Calculated properties

Mg migration by the vacancy mechanism in Ni2Si (Pnma) (on Ni's site, paired with a vacancy of Ni, axes b < a < c) was studied in DFT (r2SCAN) (remark: not checked against measurements; activation energies built on it missed their lab check), where its energy barrier for migration parallel to [100] equals 1.59 eV, its upper limit of the migration energy within the (001) plane equals 1.64 eV, its upper bound on the migration barrier for three-dimensional diffusion equals 1.95 eV and its highest saddle-point energy for solute jumps, relative to the most stable solute–vacancy pair equals 1.40 eV.